First-principles data

a bilayer of BiTeI (Te-Bi-I from the bottom) on BiTeI (I-Bi-Te from the bottom) with its upper layer shifted 5/6 of the cell's long diagonal from AcB BaC stacking (sites lettered from the bottom, anions in capitals, AcB CbA is at 1/3) was studied in r2SCAN+rVV10 (remark: not checked against measurements), where its energy relative to AcB CbA stacking equals 60.19 meV per unit cell and its interlayer spacing between the facing atomic planes equals 3.752 Å.